Computed values

According to r²SCAN, Sc2Co3Ga4 (Fmmm) has a maximum sphere-projected spin moment of 1.68 Bohr magnetons.
At the HSE06 level, Na2LaCeTi4O12 (C2) shows a calculated electronic band gap of 2.2 eV.
According to r2SCAN shifted to the HSE06 gap, Li6US6 (R-3m) has an ordinary-ray index of refraction at a wavelength of 589 nm of 2.37 and a refractive index n_c at 589 nm of 2.34.
At the r²SCAN level, Ti4VIr5 (Pmmm) shows a ΔE_f of -0.9 eV atom⁻¹.
According to r²SCAN, BaZn2In9 (P6/mmm) has an imaginary part of the interband dielectric function at 0.5 eV of 122, an imaginary part of the interband dielectric function at 0.75 eV of 83, an imaginary part of the interband dielectric function at 1 eV of 74, an imaginary part of the interband dielectric function at 1.25 eV of 53, an imaginary part of the interband dielectric function at 1.5 eV of 46 and an imaginary part of the interband dielectric function at 2 eV of 25.
At the r2SCAN+rVV10 level, RbNb2PSe10 (Pc) shows a stiffness matrix element C44 of 14.8 GPa, a stiffness matrix element C55 of 13.4 GPa, a stiffness matrix element C66 of 7.9 GPa, a stiffness matrix element C15 of 1.3 GPa, a stiffness matrix element C25 of 2.2 GPa and a stiffness matrix element C35 of -14.3 GPa.
According to HSE06, Cs2Mn3S4 (Ibam) has a calculated electronic band gap of 3.4 eV.
According to r²SCAN, Pt3AlB (R-3c) has an average QTAIM atomic volume of Pt of 18.9 Å³, an average QTAIM atomic volume of Al of 5.0 Å³ and an average QTAIM atomic volume of B of 6.4 Å³.